Mg2ZrSiO6 in Pmm2, #25 by PW91 → mean electron mass 0.41 electron masses
ScGe2SbS5 in P3m1, #156 by rev-vdW-DF2 (remark: doubtful) → mean electron mass 0.77 electron masses
manganese gallate in Fd-3m, #227 by vdW-DF-cx → mean electron mass 0.27 electron masses
Li5AgO2S in P4/mmm, #123, uniaxial [100] strain of -1.5% by r2SCAN (remark: doubtful) → mean electron mass 0.84 electron masses
In2Al2S3Se in Pm, -0.75% biaxial strain in the (010) plane by PBEsol (remark: doubtful) → mean electron mass 0.39 electron masses
HZO in P2_1/m, #11, uniaxial [100] strain of -0.5% by PBEsol → mean electron mass 0.80 electron masses
scandium indium aluminum nitride Sc2In3AlN6 in Pmm2, #25, under an applied pressure of 2 GPa by PBEsol → mean electron mass 0.15 electron masses
Cu2InAlO4 in P2/m, -0.8% biaxial strain in the (001) plane by PBEsol+U → mean electron mass 0.46 electron masses
zinc aluminum selenide in I-4, #82, uniaxial [001] strain of -3% by PBE → mean electron mass 0.19 electron masses
InGaAl5As7 in Cm, +2% uniaxial strain along [010] by vdW-DF-C09 → mean electron mass 0.08 electron masses
orthorhombic tin monosulfide in Pnma, #62, +1% strain along [001], no Poisson relaxation by revPBE → mean electron mass 0.20 electron masses [experimental value: unstrained SnS (orthorhombic, Pnma): electron mass = 0.45 m_e (density-of-states)]
In2Ga6Te3Se5 in P3m1, #156, under an applied pressure of 1 GPa by PBE+D3(BJ) → mean electron mass 0.07 electron masses
HfSn2GeO8 in Cmm2, #35, uniaxial [100] strain of -3% by r2SCAN → mean electron mass 0.31 electron masses
barium lead tin fluoride Ba2PbSnF8 in P4mm, #99 by LDA → mean electron mass 0.60 electron masses
scandium aluminum phosphide ScAlP2 in P3m1, #156 by PBEsol → mean electron mass 0.74 electron masses
rubidium lithium tantalum oxide RbLiTa2O6 in R32, #155, under an applied pressure of 20 GPa by PBEsol → mean electron mass 0.48 electron masses
tantalum niobium oxide TaNbO5 in P2/m, #10 by r2SCAN → mean electron mass 1.47 electron masses
Tl2MgZnH6 in Fm-3m by mBJ → mean electron mass 0.29 electron masses
SnSiO4 in P2_1, #4, (010) biaxial strain, ε = +0.5% by PBEsol → mean electron mass 0.54 electron masses
lead hafnate in Pm-3m, #221, constrained to the PbTiO3 lattice by LDA → mean electron mass 0.25 electron masses
sodium molybdenum tungsten oxide Na4MoWO8 in F-43m, #216, uniaxial [110] strain of -1.2% by optB88-vdW (remark: doubtful) → mean electron mass 7.51 electron masses
lead tin titanium oxide Pb2SnTiO6 in P4mm, #99 by PBEsol+U → mean electron mass 0.44 electron masses
OsPAs in Pmn21 by r2SCAN → mean electron mass 0.77 electron masses
ferric titanate in Cmc2_1, #36, uniaxial [100] strain of +3% by PBE → mean electron mass 2.24 electron masses
lithium carbide LiC in Immm, #71, (001) in-plane biaxial strain of +2%, no out-of-plane cell relaxation by GLLB-SC → mean electron mass 0.80 electron masses
barium copper sulfur fluoride in P4/nmm, #129, constrained to the BaCuSeF lattice by LDA → mean electron mass 0.46 electron masses
Al5PAs4 in R3m, #160, (0001) biaxial strain, ε = +1% by revTPSS → mean electron mass 0.31 electron masses
Ge5Si9 in R3m, +0.75% uniaxial strain along [0001] by LDA → mean electron mass 0.26 electron masses
WMo3S4Te4 in Pm, #6, (001) biaxial strain, ε = -1.5% by rev-vdW-DF2 (remark: doubtful) → mean electron mass 0.56 electron masses
lanthanum scandium aluminum oxide La2ScAl3O9 in P-3m1, #164 by r2SCAN+rVV10 → mean electron mass 0.88 electron masses
CdGe2Br6 in P-3m1 by rev-vdW-DF2 → mean electron mass 0.34 electron masses
magnesium mercury selenide MgHgSe2 in R3m, #160, under an applied pressure of 4.5 GPa by PBEsol → mean electron mass 0.05 electron masses